optB88-vdW//rev-vdW-DF2 gives HCOO adsorbed on Mo(110) precovered with 1.7 PhEt per nm² (1.75 nm² cell, PhEt: ethylbenzene) (remark: the same calculation in rev-vdW-DF2 missed its lab check on clean surfaces; the search may have missed a lower arrangement of the layer) a formation energy relative to H<sub>2</sub>O(g), CH<sub>4</sub>(g) and H<sub>2</sub>(g) of -0.38 eV.